Computed values

Sn₂SbAs₃ (P3̄m1, no. 164) by r2SCAN+rVV10 => net magnetic moment 0.00 μB per atom
WTe₅ (Cmcm, no. 63), (0 4 3) face by r2SCAN+rVV10 => work function 4.47 eV
rocksalt ZrC (Fm3̄m, no. 225) by r2SCAN => shear modulus 172 GPa, Young's modulus 413 GPa [experiment: shear modulus 164.5 GPa, Young's modulus 395 GPa (298 K)]
K₃Ge (P1, no. 1) by r2SCAN => volume 58.4 Å³ per atom
Zn₃Si₂O₇ (P2₁, no. 4) by r2SCAN => formation energy -2.34 eV per atom
LiVRuGe (F-43m) by r2SCAN => shear modulus 82 GPa, Young's modulus 214 GPa
antimonselite (Sb₂Se₃) by r2SCAN+rVV10 => shear modulus 14 GPa, Young's modulus 36 GPa
Lu3HfPt4Sn4 (P-43m) by r2SCAN => bulk modulus 119 GPa
SnCaNaBrCl₄ (P2₁/c, no. 14) by r2SCAN+rVV10 => shear modulus 13 GPa, Young's modulus 33 GPa
SiS (Cmc2₁, no. 36) by r2SCAN+D4 => volume 22.3 Å³ per atom
NiCo₃ (Pm3̄m, no. 221) by r2SCAN => volume 10.7 Å³ per atom
Mg₁₈LuLiSe₁₆S₄ (P4/m, no. 83) by r2SCAN => theoretical Kane energy of the transition across the least direct gap 0.00 eV